Computed values

| Compound | Symmetry | Case | Method | Remark | Result |
|---|---|---|---|---|---|
| TaNbRh₄Al₆ | I4/mmm, #139 | - | rev-vdW-DF2 | - | DOS near E_F (about ±0.4 eV) 0.377 states/eV per atom |
| ZrRu₂TaN₄ | P2/m, #10 | - | DFT (PBEsol) | - | atomic volume 10.1 Å³/atom |
| AlTe | Fm-3m | - | rev-vdW-DF2 | - | DOS near E_F (about ±0.2 eV) 0.441 states/eV per atom; avg. Fermi velocity v_F 9.933 10⁵ m/s; ΔE (vs. R3m phase) 130.5 meV atom⁻¹ |
| Ba2HfOS3 | Immm | - | r2SCAN+D3(BJ) | - | electron effective mass 0.59 m_0 |
| Zr₃Ga | Pm-3n, #223 | - | DFT (r2SCAN) | - | calculated band-gap energy 0.00 eV |
| dicalcium nitride hydride | P-3m1, #164 | - | vdW-DF2 | without LO-TO splitting | top zone-centre optical mode 753 1/cm |
| In₄GaN₃As₂ | R3m, #160 | - | optB86b-vdW | doubtful: it includes the strain energy of another functional's geometry | formation energy 0.14 eV/atom |
| Ag₂Ga₂GeO₆ | C2/m, #12 | at 6 GPa | PET-OMAD-S (machine-learned potential) | without LO-TO splitting | top zone-centre optical mode 651 1/cm |
| Sr4SnTe5 | I4/mmm | +0.75% uniaxial strain along [001] | DFT (r2SCAN) | doubtful | mean high-frequency relative permittivity 9.042; directionally averaged long-wavelength refractive index 3.007 |
| Ga2SSe2 | Cm | - | DFT (PBEsol) | - | lowest optical-branch frequency at the BZ center (negative for an imaginary mode) 43.66 1/cm |
| BaSr4 | R-3m | - | DFT (r2SCAN) | - | formation energy 0.01 eV/atom |
| La2Ge2Se | R-3m | at 4 GPa | DFT (LDA) | - | atomic volume 23.4 Å³/atom |
| C54 titanium disilicide | Fddd, #70 | +2.4% uniaxial strain along [100] | TM | - | DOS near E_F (about ±0.2 eV) 0.358 states/eV per atom; energy difference ΔE with respect to the unstrained lattice 7.614 meV atom⁻¹; axial stress under uniaxial loading (tensile positive) 7.436 GPa |
| Ca₂N₂F | C2/c, #15 | -2% biaxial strain in the (001) plane | DFT (PBEsol) | - | DOS near E_F (about ±0.2 eV) 0.284 states/eV per atom; energy difference ΔE with respect to the unstrained lattice 4.684 meV atom⁻¹; half-trace of the in-plane stress tensor (compression negative) -2.598 GPa |
| TaTiSi₄ | Amm2, #38 | - | DFT (PBEsol) | - | room-temperature resistivity 31.0 micro-ohm cm |
| Ca₂Zn₂OSe₂F₂ | I4/mmm, #139 | - | DFT (PBEsol) | - | atomic volume 15.7 Å³/atom |